Calculated properties

Q: What does r2SCAN give for Ta_Hf (site 2 of 2) in ordered Hf0.5Ti0.5N (P-3m1, #164) (dopant: Ta, 16.7%)?
A: The a-axis length is 3.096 Å, the c-axis lattice parameter is 15.14 Å, the mean distance between the dopant and its 6 nearest neighbours is 2.224 Å and the ΔV_atom/V_atom is -0.674 %.

Task: estimate the r2SCAN result for Ga_Pt (site 2 of 5) in Zn3Pt12Nb (P4/mmm, #123) (substituted fraction x = 1/24).
Answer: a-axis length 3.946 Å, c-axis lattice parameter 15.37 Å, mean distance between the dopant and its 12 nearest neighbours 2.724 Å and ΔV_atom/V_atom -0.219 %

Q: What does r2SCAN give for Os_Ru (site 2 of 2) in Cu3RuO6 (R-3, #148) (substituted fraction x = 1/4)?
A: The a-axis length is 8.742 Å and the c-axis lattice parameter is 9.200 Å.

Task: estimate the r2SCAN result for Ti substituting for V (site 2 of 2) in V3Mo5 (P4/mmm) (16.7% Ti).
Answer: a-axis length 3.090 Å, c-axis lattice parameter 12.38 Å, mean distance between the dopant and its 8 nearest neighbours 2.696 Å and ΔV_atom/V_atom 0.922 %